Simulation summary

We ran PBEsol+DMFT on the Ni-Fe-Co-Pd compound Ni2Fe2CoPd2 (space group Pm, #6) and found that its max. long-lived d moment (PM state) is 2.437 μB and its largest equal-time local magnetic moment of any d shell is 2.712 μB.
We ran PBEsol+DMFT on the Fe-Al compound FeAl2 (space group Fd-3m, #227) and found that its max. long-lived d moment (PM state) is 0.331 μB and its largest equal-time local magnetic moment of any d shell is 1.690 μB.
When SnFe2Sr2BaO9 (space group P-3m1, #164) is calculated with PBEsol+DMFT, the max. long-lived d moment (PM state) is 3.827 μB and the largest equal-time local magnetic moment of any d shell is 3.981 μB.
We ran PBEsol+DMFT on the Lu_Ba defect in cubic perovskite FeBaO3 (1 in 8) and found that its max. long-lived d moment (PM state) is 3.847 μB and its largest equal-time local magnetic moment of any d shell is 3.996 μB.
When the Y-Co-Ni compound YCo4Ni8 (space group C2/m, #12) is calculated with PBEsol+DMFT, the max. long-lived d moment (PM state) is 0.857 μB and the largest equal-time local magnetic moment of any d shell is 1.596 μB.
We ran PBEsol+DMFT on a neutral Ga-on-In antisite in Ni6InGa (space group P4/mmm) (32-atom cell) and found that its max. long-lived d moment (PM state) is 0.213 μB and its largest equal-time local magnetic moment of any d shell is 1.024 μB.
We ran PBEsol+DMFT on a (0001) thin film of Cr-Pd-Cu compound CrPd3Cu3 (about 11 Å thick (on the ordered crystal's own axes), with Ti for the outermost Cr) and found that its max. long-lived d moment (PM state) is 4.107 μB and its largest equal-time local magnetic moment of any d shell is 4.220 μB.
When the Ca-Pd-Au compound CaPd2Au4 (space group I4/mmm, #139) is calculated with PBEsol+DMFT, the max. long-lived d moment (PM state) is 0.015 μB, the largest equal-time local magnetic moment of any d shell is 0.618 μB and the mass enhancement m*/m is 1.018.
When the Mn_Fe defect (site 2 of 2) in lithium iron oxide LiFeO3 (space group P1, #1) (1 in 6) is calculated with PBEsol+DMFT (remark: not the ground state), the max. long-lived d moment (PM state) is 2.781 μB and the largest equal-time local magnetic moment of any d shell is 3.057 μB.
We ran PBEsol+DMFT on L12 Ni3Ge (space group Pm-3m, #221) and found that its max. long-lived d moment (PM state) is 0.084 μB, its largest equal-time local magnetic moment of any d shell is 1.004 μB and its mass enhancement m*/m is 1.552.
We ran PBEsol+DMFT on the (001) surface of Co-Pd compound CoPd2 (space group Immm, #71) (16.2 Å film) and found that its max. long-lived d moment (PM state) is 1.906 μB and its largest equal-time local magnetic moment of any d shell is 2.014 μB.
When the (001) surface of NaFeGe2O6 (space group C2/c) (10.5 Å film) is calculated with PBEsol+DMFT (remark: not the ground state), the max. long-lived d moment (PM state) is 4.737 μB and the largest equal-time local magnetic moment of any d shell is 4.761 μB.
When a neutral Ru vacancy in CaRuFeSi2 (space group I-4m2) (25-atom cell) is calculated with PBEsol+DMFT, the max. long-lived d moment (PM state) is 0.957 μB and the largest equal-time local magnetic moment of any d shell is 1.926 μB.
We ran PBEsol+DMFT on the barium iron tin oxide Ba3FeSn2O9 (space group P-3m1, #164) and found that its max. long-lived d moment (PM state) is 3.907 μB and its largest equal-time local magnetic moment of any d shell is 4.049 μB.
We ran PBEsol+DMFT on the neutral v_La defect in lanthanum manganese platinum silicide La2MnPt4Si3 (space group P-4m2, #115) (30-atom cell) (remark: not the ground state) and found that its max. long-lived d moment (PM state) is 3.738 μB and its largest equal-time local magnetic moment of any d shell is 3.869 μB.
When Fe substituting for Co (site 4 of 4) in IrCo (space group R3m) (25% Fe) is calculated with PBEsol+DMFT (remark: not the ground state), the max. long-lived d moment (PM state) is 1.381 μB and the largest equal-time local magnetic moment of any d shell is 2.241 μB.
When the Cr-Rh compound Cr2Rh5 (space group C2/c, #15) is calculated with PBEsol+DMFT, the max. long-lived d moment (PM state) is 0.734 μB, the largest equal-time local magnetic moment of any d shell is 2.265 μB and the mass enhancement m*/m is 1.437.
When Pd3NiSe4 (space group P42/m) is calculated with PBEsol+DMFT, the max. long-lived d moment (PM state) is 0.321 μB and the largest equal-time local magnetic moment of any d shell is 1.020 μB.
When MnNiCu2 (space group I4/mmm) is calculated with PBEsol+DMFT, the max. long-lived d moment (PM state) is 3.515 μB and the largest equal-time local magnetic moment of any d shell is 3.662 μB.
When NbW2 (space group Cmmm) is calculated with PBEsol+DMFT, the max. long-lived d moment (PM state) is 0.034 μB, the largest equal-time local magnetic moment of any d shell is 1.703 μB and the mass enhancement m*/m is 1.027.
We ran PBEsol+DMFT on the (11-20) surface of KTiS2 (space group R3m) (3.5 Å film) (remark: doubtful: the cell's symmetry or starting geometry may have kept it from a lower structure) and found that its max. long-lived d moment (PM state) is 0.735 μB.
We ran PBEsol+DMFT on Mo substituting for Mg (site 2 of 2) in clinopyroxene MgGeO3 (space group C2/c) (12.5% Mo) and found that its max. long-lived d moment (PM state) is 2.823 μB and its largest equal-time local magnetic moment of any d shell is 2.960 μB.
We ran PBEsol+DMFT on the neutral Li_i defect in lithium manganese fluoride Li2MnF5 (space group C2/c, #15) (32-atom cell) and found that its max. long-lived d moment (PM state) is 4.895 μB and its largest equal-time local magnetic moment of any d shell is 4.905 μB.
We ran PBEsol+DMFT on CoPtNiAl3 (space group P4/mmm) and found that its max. long-lived d moment (PM state) is 0.201 μB and its largest equal-time local magnetic moment of any d shell is 1.323 μB.